Computed values

Ir(111) with adsorbed POF3
functional: rev-vdW-DF2
closest O(ads)–Ir(surf) contact: 2.12 Å
closest P(ads)–Ir(surf) contact: 2.30 Å
length of the O–P bond in the adsorbed state: 1.82 Å
maximum P–F bond distance in the adsorbate: 1.63 Å